Computed values

[BEEF-vdW] ordered NbMn2Ge0.5Si0.5 (space group P4/mmm): density of states within about 0.2 eV of the Fermi energy = 0.874 states/eV per atom, near-EF spin polarization = -67.84 %, maximum site-projected spin moment = 0.485 μB
[PET-OMat-S+D3(BJ) (machine-learned potential)] C16H11ClO (space group P1), +0.75% axial strain in the [010] direction: elastic strain energy = 0.070 meV atom⁻¹, longitudinal stress in uniaxial tension (+) or compression (−) = 0.117 GPa